Calculated properties

FeNi9Zn2 (P4/mmm), -1% biaxial strain parallel to (001) by r²SCAN => magnetic moment per atom 0.6 μ_B/atom